r2SCAN+rVV10//rev-vdW-DF2 gives an adlayer of MoCp on Mo(111) (supercell area of 1.55 nm²) (remark: not checked against measurements; at best metastable in rev-vdW-DF2; a forced packing, past saturation; lies above a mixture of thinner and denser layers in rev-vdW-DF2) a mean formation energy per adsorbate (5.2 per nm², against Mo(s), CH4(g) and H2(g)) of 5.95 eV.

r2SCAN+rVV10//rev-vdW-DF2 predicts that the reaction CH3CH* → CH3* + CH* on Si-terminated ZrSi2(021) (axes c < a < b) (remark: not checked against measurements) has a reaction energy (each species adsorbed separately) of -1.01 eV.

GGA-PBEsol predicts that a single Mo adatom on the Ru(0001) surface whose outermost layer is one-quarter Cr (remark: the same calculation in r2SCAN+rVV10 missed its lab check on metal adatoms; the added element's arrangement is assumed) has an adsorption energy from the free atom (negative if bound) of -6.159 eV.

r²SCAN gives S substituting for Co at the Σ9 (221)[1-10] symmetric tilt grain boundary in fluorite CoSi2 (solute on the Co site 1.4 Å away from the interface plane, boundary area of 1.27 nm² per solute atom) (remark: not checked against measurements) a segregation energy from a substitutional site in bulk CoSi2 (negative if bound) of 0.29 eV.

transition-state theory on HSE06-D3(BJ)//r2SCAN+rVV10 gives the reaction Si-H* + CoCp2 → Si-Co(C5H5)* + CpH (ligand exchange on a hydrogen-ended surface) on Si(100)-(2×1), with one H on each dimer atom (1.18 nm² cell) (remark: not checked against measurements; a spin crossing wasn't calculated; its electronic state is in doubt; the products lie above the transition state) a log10 of the rate constant of crossing the barrier in s⁻¹ (from the adsorbed state, 100 °C) of -0.5, a log10 of the rate constant of crossing the barrier in s⁻¹ (from the adsorbed state, 200 °C) of 2.4, a log10 of the rate constant of crossing the barrier in s⁻¹ (from the adsorbed state, 300 °C) of 4.3 and a log10 of the rate constant of crossing the barrier in s⁻¹ (from the adsorbed state, 400 °C) of 5.6.

ωB97M-V//ωB97X-D3(BJ) gives the insertion GaF3(g) + SiCl2(g) → Ga(SiCl2F)F2(g) a reaction enthalpy at 298 K of -224.1 kJ/mol, a Gibbs energy of reaction at 100 °C and 1 bar of -170.0 kJ/mol, a Gibbs energy of reaction at 200 °C and 1 bar of -154.6 kJ/mol, a Gibbs energy of reaction at 300 °C and 1 bar of -139.1 kJ/mol and a Gibbs energy of reaction at 400 °C and 1 bar of -123.7 kJ/mol.

rev-vdW-DF2 gives solid Rh(C8H12)(C9H7) (C8H12 has SMILES CC1=C(C)C(C)=C1C, C9H7 has SMILES c1cc[c-]2cccc2c1) (molecular crystal, space group P21, 2 formula units per primitive cell, hypothetical packing copied from the Co analogue) (remark: this method missed its lab check on differences between like compounds) a change in zero-point energy on sublimation of -3.9 kJ/mol.

r2SCAN on HSE06 geometries predicts that substitutional As on the Si site complexed with substitutional B on the Si site (AsSi–BSi) in quartz (SiO2) [P3221, no. 154] (charge +1, spin 1/2, about C1 symmetry, nucleus: O with 2 Si at 1.61 to 1.63 Å, 4.72 Å from the atom with the most spin) (remark: HSE06, which gave the structure, may spread the hole too far; in a test radical the isotropic part was over 25% off the all-electron value) has an isotropic ¹⁷O hyperfine coupling a of -6.43 MHz and an axial ¹⁷O hyperfine coupling b (A∥ = a + 2b) of -2.74 MHz.

r2SCAN+rVV10 predicts that Gd,Ti-codoped polar orthorhombic (Pca2_1) HfO2 with Gd on 6.25% and Ti on 3.12% of the cation sites and compensating vacancies on 1.56% of the O sites (cell and ions relaxed to zero stress, single Hf29Gd2TiO63 SQS cell) has a density of 10.136 g/cm³ and an effective polar phonon frequency of 295 cm-1.

harmonic transition-state theory on optB88-vdW//rev-vdW-DF2 predicts that the reaction HCHO* → CH2* + O* on N/Ti-terminated TiN(100) (remark: the same calculation in rev-vdW-DF2 missed its lab check on barriers; the barrier may be too low, as DFT didn't follow the whole path) has a log10 of the forward rate constant in s⁻¹ (200 °C) of 3.7, a log10 of the forward rate constant in s⁻¹ (300 °C) of 5.4, a log10 of the forward rate constant in s⁻¹ (400 °C) of 6.6, a log10 of the backward rate constant in s⁻¹ (300 °C, per site at unit coverages) of 6.7 and a log10 of the reaction probability per collision from the gas (300 °C) of -0.3.

RPBE predicts that the (33-64) twin boundary in WC-type TaN (remark: not checked against measurements; a lower structure may exist) has a grain boundary energy of 2.975 J/m².

r²SCAN gives ZnO (wurtzite), La content 12.5% of cation sites, compensating cation vacancies 6.25% of cation sites (cell and ions relaxed to zero stress, single Zn39La6O48 SQS cell) (remark: not checked against measurements) an electromechanical coupling kt² of 8.4 %.

DD-r2SCAN predicts that a Si monovacancy (VSi) in sinoite (Si2N2O) (M_tot = 1 μ_B at q = -3, M_tot = 0 μ_B at q = -4) (remark: an unsure charge correction; such values missed their lab check) has an emission width at 0 K (electron capture at charge -3) of 0.66 eV and an emission width at 0 K (hole capture at charge -4) of 0.60 eV.

HSE06 on r2SCAN geometries gives an O atom (bonded to 1 In, 1 Ga and 1 Zn; 3.92 Å from the defect) at interstitial H (charge +1; as a hydroxyl; nearest metals Zn at 2.5 Å, In at 2.6 Å, Zn at 2.6 Å, In at 2.8 Å and In at 3.0 Å) in amorphous InGaZnO4 with a low mass density of 4.75 g cm⁻³ (remark: such values missed their lab check; a learned potential made the glass) a quadrupole coupling C_Q of ¹⁷O of 3.90 MHz.

RPBE//rev-vdW-DF2 predicts that surface-bound C2H5 on the mixed Al/Sc-terminated (111) plane of Al3Sc (supercell area of 1.16 nm²) (remark: not checked against measurements) has a mean formation energy per adsorbate (7.7 per nm², against CH4(g) and H2(g)) of 2.39 eV, a mean formation energy per adsorbate (8.6 per nm², against CH4(g) and H2(g)) of 2.62 eV and a mean formation energy per adsorbate (10.3 per nm², against CH4(g) and H2(g)) of 3.02 eV.

scalar-relativistic CCSD(T) gives an isolated K⁰–Cu⁰ atom pair (lowest electronic state found, relative to the separated-atom limit) (remark: not checked against measurements) an interaction energy (1.8 Å apart) of 1.695 eV, an interaction energy (2 Å apart) of 0.146 eV and an interaction energy (2.2 Å apart) of -0.724 eV.

detailed balance with unit sticking on optB88-vdW//rev-vdW-DF2 gives Mo(PF3)6 adsorbed on Mo/N-terminated β-Mo2N(001) (remark: the same calculation in rev-vdW-DF2 missed its lab check on binding energies) a log10 of the desorption rate constant in s⁻¹ (200 °C) of 10.0, a log10 of the desorption rate constant in s⁻¹ (300 °C) of 11.3 and a log10 of the desorption rate constant in s⁻¹ (400 °C) of 12.2.

PBE0-D3(BJ) on r2SCAN+rVV10 geometries predicts that the reaction Si-O + HF → Si-F + H-O of one molecule with one Si-O bond in borophosphosilicate glass with three B and two P to 14 Si (modelled as Si28B6P4O75) (at one 1.62 Å bond picked as typical, with the attacked Si bonded to 4 O, and the leaving O to 2 Si at an angle of 143° to the bond) (remark: the glass is a bond-switching model) has a computed gap of the cell at Γ (before the molecule comes) of 7.73 eV, a computed gap of the cell at Γ (with the molecule beside it, before it reacts) of 7.80 eV and a computed gap of the cell at Γ (in the product) of 7.69 eV.

r²SCAN gives substitutional Mo on the Al site (MoAl) in YAG (Y3Al5O12) [Ia-3d, no. 230] (lattice site of multiplicity 16 and Wyckoff letter a, bonded to 6 O, bond lengths averaging 1.92 Å) a distance from the Mo atom to its nearest neighbour, O (charge 0) of 2.10 Å and a displacement of the Mo atom from the lattice site (charge 0) of 0.00 Å.

B3LYP-D4/C-PCM gives the third intermediate in the aqueous cleavage of the Si-N bond of Si(NH2)2F-NHSiH3 (a cluster model of silicon nitride) by water (1 further explicit water, in pure water, associative path; at this point: adduct) a Si-N distance (bond to the leaving group) of 2.030 Å, a Si-O distance (new bond) of 1.589 Å and an angle between the new bond and the bond to the leaving group of 92 degrees.

r²SCAN gives an O atom (bonded to 1 In, 1 Ga and 2 Zn; 3.59 Å from the defect) at interstitial H (charge -1; as H on metal; nearest metals In at 1.8 Å, In at 2.5 Å, In at 2.9 Å, Zn at 3.3 Å and Zn at 3.5 Å) in a-In–Ga–Zn–O with cation ratio In:Ga:Zn = 4:1:1 (remark: not checked against measurements; a learned potential made the glass; usually not the lowest form at this charge; includes a lasting rearrangement of the glass; without the cell's charged background, about 0.2 eV higher per unit of positive charge; with the core hole its sign may differ) an initial-state O 1s binding-energy shift (relative to its element's mean in the defect-free film) of -0.47 eV and an initial-state O 1s binding-energy shift (relative to the same atom without the defect) of -0.35 eV.

PBEsol ΔSCF on HSE06 geometries gives a Si atom (bonded to 3 Si at 2.33 to 2.36 Å; 0.0 Å from the defect's centre; 1.1 Å into the Si from the interface) at a Si dangling bond (backed by three Si, a centre of the Pb family) (charge -1; 1.1 Å into the Si from the interface) in a stack of SiO2 on Si(001) (model 4) (remark: atoms' shifts narrowly missed their lab check; one small model of the interface; the frozen core made Si's shifts 12% too large in test molecules) a core-level Si 2p binding-energy shift (relative to the mean line inside the Si without the defect) of -1.36 eV, an initial-state part of the Si 2p shift (relative to the mean line inside the Si without the defect) of -1.38 eV and a final-state (screening) part of the Si 2p shift (relative to the mean line inside the Si without the defect) of 0.02 eV.

ωB97M-V without VV10//ωB97X-D3(BJ) gives gaseous MoBr(CO)2 (name: bromodicarbonylmolybdenum) (remark: a ground state's spin is unsure) a dipole moment of 1.86 D.

r2SCAN+rVV10 gives the reaction In(CH3)3(g) → In(CH3)2* + CH3* (dissociative adsorption; In(CH3)2 goes to the As atom and CH3 to the Al atom) at two bonded surface atoms (bare Al and bare As) on AlAs(110) surface without adsorbates (1.36 nm² supercell) (remark: not checked against measurements) a reaction energy (from the separated reactants to the product) of -2.07 eV.

r²SCAN gives Cu substituting for Al at the Σ3 (111)[1-10] symmetric tilt grain boundary in CsCl-type NiAl (1.76 solute atoms per nm²) (remark: the solute's site lies off the boundary plane) a shortest Cu-Ni distance of 2.37 Å, a shortest Cu-Al distance of 2.75 Å, a Bader charge of the Cu solute of -0.13 e and an expansion normal to the boundary, relative to the clean one of -0.01 Å.

DD-RSH-CAM predicts that substitutional Ga on the Al site (GaAl) in 2H-AlN has an only stable charge of 0.00 e.

transition-state theory with Eckart tunneling on ωB97M-V//ωB97X-D3(BJ) predicts that the gas-phase reaction H2O + SiH(NH2)3 → H2 + Si(OH)(NH2)3 (second reactant: a molecular model of a hydride on nitride; surface modeled: silicon nitride) (remark: not checked against measurements) has a log10 of the rate constant in cm³ molecule⁻¹ s⁻¹ (100 °C, high-pressure limit) of -30.7, a log10 of the rate constant in cm³ molecule⁻¹ s⁻¹ (200 °C, high-pressure limit) of -27.2, a log10 of the rate constant in cm³ molecule⁻¹ s⁻¹ (300 °C, high-pressure limit) of -24.9 and a log10 of the rate constant in cm³ molecule⁻¹ s⁻¹ (400 °C, high-pressure limit) of -23.2.

ωB97M-V//ωB97X-D3(BJ) gives the gas-phase dissociative ionization e⁻ + NbO(OMe)2 → NbO(OMe) + OCH3⁺ (rearranged) + 2 e⁻ (remark: not checked against measurements) a thermochemical threshold energy at 0 K of 12.02 eV.

r2SCAN+rVV10 gives substitutional Re on the B site (ReB) in h-BN [P63/mmc, no. 194] (remark: this charge state isn't settled) a distance from the Re atom to its nearest neighbour, N (charge -2) of 2.05 Å and a displacement of the Re atom from the lattice site (charge -2) of 1.48 Å.

ωB97X-D3(BJ) gives gaseous LuBr3 (name: lutetium tribromide) a zero-point energy of 0.055 eV.

r²SCAN gives interstitial Al in C [Fd-3m] (charge -1) a distance from Al to C (the nearest C) of 1.77 Å, a stretching force constant between Al and C (the nearest C) of 26.6 eV/Å², a distance from Al to C (the 2nd to 3rd nearest C) of 1.86 Å, a stretching force constant between Al and C (the 2nd to 3rd nearest C) of 16.4 eV/Å², a distance from Al to C (the 4th nearest C) of 1.89 Å and a stretching force constant between Al and C (the 4th nearest C) of 13.7 eV/Å².

HSE06 (partly with r2SCAN force constants) + T-matrix and Boltzmann transport predicts that substitutional Hf on the Al site (HfAl) in alpha-Al2O3 (charge 0, 1 unpaired e⁻, defect conc. 1E20/cm³) (remark: the same calculation in r2SCAN missed its lab check; leaves out scattering by the defect's spin or reorientation; may not be converged in the phonon mesh; the force constants are rough) has a lattice thermal conductivity at 300 K (perpendicular to c) of 24.1 W/(m K) and a lattice thermal conductivity at 300 K (along c) of 24.9 W/(m K).